Compound, Symmetry, System, Method, Work function [eV], lab value
ScTaGe4 (110) surface, "F222, orthorhombic", 4.5 Å film, LDA, 4.40, -
PtNiGeSi (010) surface, "Pmc2_1, orthorhombic", 17.9 Å film, PBE, 4.68, -
PdFe (11-20) surface, "R-3m, rhombohedral", 8.1 Å film, PBE, 4.44, -
TaN, P-62m, "(10-11) surface, 7.3 Å film", PBE, 4.15, "TaN (phase not stated): work function 4.3 eV (film, approximate, gate metal)"
Ca3Ag3P2As, P-62m, "(10-10) surface, 6.0 Å film", PBEsol, 2.80, -
ZrMoN2 (11-20) surface, "P-6m2, hexagonal", 7.3 Å film, PBEsol, 3.82, -
3R-Ta2CS2, R-3m, "sheet, 2 layers", PBE+D3(BJ), 5.34, -
η-TiNi3, P63/mmc, "(0001) surface, 14.6 Å film", PBE, 4.97, -
PdAl2, -, "(111)-oriented film, about 14 Å thick, with Ge for the outermost Al", rev-vdW-DF2, 4.84, -
WMoN2 (11-20) surface, "P3m1, trigonal", 8.8 Å film, PBEsol, 4.36, -
TaSnS2 (11-20) surface, "P6_3/mmc, hexagonal", 8.2 Å film, r2SCAN+rVV10, 4.17, -
Ti2Ni2GeSi (100) surface, "Pmn2_1, orthorhombic", 7.3 Å film, PBEsol, 4.50, -
face-centered cubic Au (111) surface, -, 11.8 Å film, PBEsol, 5.33, "work function 5.31 eV (fcc, (111) face)"
Sn2PbSi, P21/m, "(010) surface, 8.9 Å film", LDA, 4.66, -
SrPd2Ge2 (100) surface, "I4/mmm, tetragonal", 4.4 Å film, optB88-vdW, 3.49, -
WTe2, -, "In-for-W substitution in a sheet, 8.33% In", LDA, 4.78, -
NiCuAl2 (110) surface, "P4/mmm, tetragonal", 8.3 Å film, PBEsol, 4.78, -
delta-TiN (001) surface, -, 10.5 Å film, PBE, 2.65, TiN (Fm-3m): work function 3.75 eV
Ag3O4 (010) surface, "P2_1/c, monoclinic", 9.2 Å film, PBE, 6.07, -
rock-salt CdO (110) surface, -, 8.3 Å film, PBEsol, 4.89, -
HfTaSe4, -, sheet, LDA, 5.11, -
Li2ScAg2 (110) surface, "C2/m, monoclinic", 6.9 Å film, PBEsol, 2.89, -
tetragonal WSi2, I4/mmm, "(110) surface, 6.9 Å film", PBE, 4.34, WSi2 (I4/mmm): work function 4.62 eV
face-centered cubic Co (001) surface, -, 14.1 Å film, PBE, 4.60, "Co (fcc, Fm-3m): work function 5 eV"